compound & space group & system & theory & remark & result \\
\hline
hexagonal trisilicon tetranitride & P6_3/m & cleavage along the (10-11) plane, β-Si3N4-type structure, cut between atomic planes 0.26 Å apart, with N outermost on both sides & r2SCAN+rVV10 on r2SCAN geometries & not checked against measurements & rigid work of separation (both faces together, unrelaxed) 8.25 J/m²; peak traction (in rigid separation, estimated at r2SCAN's peak opening) 63.5 GPa \\
amorphous HfO2 surface bearing 6.7 OH groups per nm² & - & reaction Hf(NMe2)4 → HfC8H24N4(H)* (in which the surface's O-H bond parts, with what it took from the surface in brackets; Hf(NMe2)4 = tetrakis(dimethylamido)hafnium) at a full inhibitor layer of ethanol (bound by EtOH + OH* → C2H5O* + H2O; 5.9 per nm²), 1.19 nm² supercell & ωB97M-V//r2SCAN+rVV10 & not checked against measurements; a product has no bond to the surface, and might desorb; one patch of a glass that a learned potential made & reaction energy (from the separated reactants to the adsorbed products) 0.70 eV \\
Ir(111) with a quarter monolayer of N & - & - & r2SCAN+rVV10 & the added element's arrangement is assumed & d-band centre of top-layer Ir relative to the Fermi level -2.42 eV \\
Si0.5Ge0.5(100)-(2×1), with one H on each dimer atom & - & etch step (*GeH)(*Si)2Si(OH) + H2O(g) → (*Si)2Si(OH)2 + *GeH2 (H2O breaking the Si-Ge dimer bond), at the Si that starts bonded to O at 1.66, Si at 2.35, Si at 2.36 and Ge at 2.47 Å, whose 2.47 Å bond breaks, 1.22 nm² cell & rev-vdW-DF2//r2SCAN+rVV10 & not checked against measurements; one random arrangement of the alloy & adsorption energy before reaction (negative if bound) -0.41 eV; reaction energy (from the separated reactants to the product) -0.89 eV \\
(101)-oriented alpha-cristobalite SiO2 with 4.9 Q3 Si-OH surface sites per nm² & - & band of the bend of OH bonded to Si (mixed with the Si-O stretch of OH bonded to Si; 6 modes per cell) at the reacting site after the step O-H* + MoOCl4 → O-MoOCl3* + HCl, cell area 1.6 nm² & PBEsol & such values missed their lab check in r2SCAN+rVV10; the product may have lower forms & harmonic wavenumber (intensity-weighted mean) 888 cm-1 \\
a-SiN:H with 20 at.% H (Si44N62H26 model) & - & one Kr atom, deepest energy well in a single cell, centered 2.19 Å from the closest atom of the undisturbed matrix, with a closest contact of 2.49 Å between Kr and H & r2SCAN on r2SCAN+rVV10 geometries & not checked against measurements; the glass is a bond-switching model & solution energy (from the free gas, negative if bound) 0.79 eV \\
pseudomorphic Au/W(100) & - & - & PBEsol & the same calculation in r2SCAN+rVV10 missed its lab check on wetting & energy per atom to add monolayer 1 from the unstrained bulk metal (negative if it wets) -0.93 eV; energy per atom to add monolayer 2 from the unstrained bulk metal -0.05 eV; energy per atom to add monolayer 3 from the unstrained bulk metal 0.02 eV; change in surface energy from the first monolayer, against the bulk metal -1.50 J/m²; binding energy per atom of the first monolayer against free atoms (positive if bound) 4.66 eV; energy per atom to bury the first monolayer under the substrate's top layer 2.75 eV \\
tetragonal platinum silver silicide Pt5AgSi & P4/mmm & - & r²SCAN & - & lattice constant a 3.927 Å; lattice constant c 7.098 Å \\
SiOCN glass (H atomic fraction 11%, model stoichiometry Si40O40N18C10H14) & - & one He atom, deepest energy well in a single cell, centered 2.69 Å from the closest atom of the undisturbed matrix, with a closest contact of 2.69 Å between He and H & PBE0-D3(BJ) on r2SCAN+rVV10 geometries & not checked against measurements; the glass is a bond-switching model & solution energy (from the free gas, negative if bound) -0.04 eV \\
polar o-Hf0.5Zr0.5O2 co-doped on the cation sublattice with Lu (12.5%) and Nb (12.5%) & - & 0 GPa, one Hf12Zr12Lu4Nb4O64 quasirandom supercell, lowest of the unconstrained ferroelectric switching paths found, 32 formula units & PBEsol & not checked against measurements & switching barrier 33.6 meV per formula unit \\
bare NiSi(010), in the setting Pnma, whose b is the shortest axis & - & surface Ni atom (bonded to 4 Si, and to C and Zn of the adsorbate; 0.2 Å above the adsorbate-free surface's top heavy atom) beside reacted ZnMe2 (split into CH3Zn (on Ni and Si) and CH3 (on Si)), coverage 0.89 per nm² & r2SCAN on r2SCAN+rVV10 geometries & the thin slab distorts; the surface is metastable, as it has a lower form; other products may be lower & Bader charge of Ni (ground state) -0.36 e; Bader charge of Ni (with the core hole, counting its charge) 0.01 e \\
LaPd2As2 & I4/mmm & r2SCAN structure & r²SCAN & - & ballistic conductance per area (across the (001) plane) 0.443 ×10¹⁵ S/m²; ballistic conductance per area (across the (100) plane) 0.352 ×10¹⁵ S/m²; ballistic conductance per area (across the (110) plane) 0.364 ×10¹⁵ S/m²; ballistic conductance per area (across the (101) plane) 0.373 ×10¹⁵ S/m²; ballistic conductance per area (across the (111) plane) 0.374 ×10¹⁵ S/m² \\
silicon substituted on the Cu sublattice at the symmetric (101)[010] tilt grain boundary in θ-CuAl2 & - & solute coverage 1.08 atoms/nm² & RPBE & not checked against measurements; a lower structure of the clean boundary exists; the solute's site lies off the boundary plane & segregation energy from the same sort of site in bulk CuAl2 (negative if bound) (most stable site) 0.09 eV \\
monoclinic zirconium oxide & - & missing Zr atom (VZr), charge -3, spin 1/2, about C1 symmetry, nucleus: Zr with 7 O at 1.96 to 2.32 Å, 4.68 Å from the atom with the most spin & HSE06 & this charge is never the stable one; the isotropic part is numerically unsure by about 3 MHz; the isotropic part lacks core polarization & principal ⁹¹Zr hyperfine value (smallest in size) -1.16 MHz; principal ⁹¹Zr hyperfine value (middle in size) -1.20 MHz; principal ⁹¹Zr hyperfine value (largest in size) -2.15 MHz \\
amorphous Al2O3 with 7.2 OH per nm² & - & reaction [C2H5O]* + HfCl4 → Cl* + [C2H5O]HfCl3 at a full inhibitor layer of ethanol (bound by EtOH + OH* → C2H5O* + H2O; 5.4 per nm²), 1.11 nm² cell, gas at 10 Pa & transition-state theory on ωB97M-V//r2SCAN+rVV10 & not checked against measurements; from a constrained structure, not a true saddle; one patch of a glass that a learned potential made; the slab has a lower form; with estimated vibrations & Arrhenius activation energy of the reaction from the adsorbed state (250 °C) 0.51 eV; log10 of the rate constant of the reaction from the adsorbed state in s⁻¹ (250 °C) 8.2; log10 of the reaction probability per collision (250 °C) 0.0 \\
hexagonal lutetium ruthenium boride LuRu3B2 & P6/mmm & after r2SCAN structural relaxation & LAK + Boltzmann transport with a constant relaxation time & the same calculation in r2SCAN missed its lab check on Hall coefficients for a constant mean free path & ordinary weak-field Hall coefficient at 295 K (negative if electron-like) (field along a) 1.85 ×10⁻¹⁰ m³/C; ordinary weak-field Hall coefficient at 295 K (negative if electron-like) (field along c) 2.96 ×10⁻¹⁰ m³/C; ordinary weak-field Hall coefficient at 295 K (negative if electron-like) (averaged over directions) 2.22 ×10⁻¹⁰ m³/C \\
initially bare Cu(110), after adsorbing 11.2 Cl per nm² & - & 0.72 nm² cell & r2SCAN+rVV10 & a rebuilt layer, which a real surface needn't reach & mean Bader charge (added Cl bonded to 3 Cu) -0.53 e; mean Cl-Cu bond length (added Cl bonded to 3 Cu) 2.331 Å \\
one N atom replacing one O atom in amorphous In-Ga oxide (In:Ga atomic ratio 1:2) & - & on a host O site, original nearest neighbours Ga (1.89 Å), Ga (2.10 Å), In (2.21 Å) and In (2.24 Å) & r²SCAN & a learned potential made the glass; not checked against measurements, and a related check on crystals missed; the RPA puts such levels lower in energy; one site in one model & transition level below conduction band (+1/-1) 0.65 eV \\
the gas-phase ion-pair formation e⁻ + SiCl2(NEt2) → SiCl2⁻ + NEt2⁺ (rearranged) + e⁻ & - & - & PBE0-D3(BJ)//ωB97X-D3(BJ) & not checked against measurements & thermochemical threshold energy at 0 K 6.17 eV \\
aqueous-phase Si–N bond scission by HF + H3O⁺ in the SiCN model cluster Si(CH3)(NH2)2-NHSiH3 & - & associative reaction path, 1 M etchant as a preformed complex, 3 added explicit waters & ωB97M-V/SMD//B3LYP-D4 & this method missed its lab check & Gibbs energy of the reactant complex relative to the separated reactants (25 °C) -36.5 kJ/mol; Gibbs energy of the first transition state relative to the separated reactants (Si-F forms, 25 °C) -29.3 kJ/mol; Gibbs energy of the first intermediate relative to the separated reactants (adduct, 25 °C) -104.2 kJ/mol; Gibbs energy of the second intermediate relative to the separated reactants (adduct, 25 °C) -52.2 kJ/mol; Gibbs energy of the third intermediate relative to the separated reactants (adduct, 25 °C) -87.2 kJ/mol; Gibbs energy of the product complex relative to the separated reactants (25 °C) -142.0 kJ/mol \\
elimination of a neutral H atom from gaseous CH2FBr⁻ (a loosely bound anionic complex) to form CHFBr⁻ & - & - & ωB97M-V//ωB97X-D3(BJ) & not checked against measurements & dissociation energy at 0 K 3.47 eV \\
amorphous mixed oxide of indium, gallium and zinc in the atomic proportions 3:1:1 & - & O atom (bonded to 2 In, 1 Ga and 1 Zn; 2.48 Å from the defect) at interstitial H (charge -1; as H on metal; nearest metals In at 1.8 Å, Zn at 1.9 Å, Ga at 2.7 Å, In at 2.9 Å and In at 3.3 Å) & r²SCAN & such values missed their lab check; a learned potential made the glass; usually not the lowest form at this charge & quadrupole coupling C_Q of ¹⁷O -3.47 MHz; field-gradient asymmetry η 0.47 \\
amorphous InGaZnO4 of low density (5.53 g/cm³) & - & Zn atom (neighbours O at 1.93, 2.02 and 2.06 Å; H at 1.82 Å; nearest metal Ga at 3.10 Å; 1.82 Å from the defect) at an O vacancy holding one H (charge +1; as H on metal; the missing O was bonded to 1 In, 1 Ga and 1 Zn; nearest metals Zn at 1.9 Å, In at 2.1 Å, Ga at 2.7 Å, Zn at 3.4 Å and Zn at 3.4 Å) & r²SCAN & such values missed their lab check; a learned potential made the glass; includes a lasting rearrangement of the glass & quadrupole coupling C_Q of ⁶⁷Zn -20.4 MHz; field-gradient asymmetry η 0.40 \\
Hf0.5Zr0.5O2:Al (Pca2₁, 6.25% cation-site substitution, 1.56% of O sites vacant for charge balance) & - & (001) thin film under -1% biaxial strain, one quasirandom Hf15Zr15Al2O63 supercell & PBEsol & not checked against measurements & lattice constant a 5.178 Å; lattice constant b 4.964 Å; lattice constant c 5.075 Å \\